DFT results

Formula  System  Theory  Remark  Result
4-atom gold cluster on the (111) surface of platinum  most favorable adsorption geometry found, cluster unreacted with the surface  PBEsol  the same calculation in r2SCAN+rVV10 missed its lab check; a larger cell may hold a lower, longer shape  binding energy per atom relative to isolated adatoms (positive = bound) 0.26 eV; single-atom removal energy, referenced to an isolated adatom on the surface 0.44 eV; energy per atom relative to the bulk metal 0.25 eV; per-atom atomisation energy of the adsorbed cluster into gas-phase atoms, leaving the clean slab 3.48 eV; energy required to break up into separate 2- and 2-atom clusters on the surface 0.61 eV
Zn at the Σ7 (321)[-111] symmetric tilt grain boundary in fcc Cu  one solute atom per 0.96 nm²  RPBE  only its sign in r2SCAN was checked against measurements  ΔW_sep per solute atom (Rice-Wang), solute at the most stable site of either fracture surface, negative for embrittlement -0.15 eV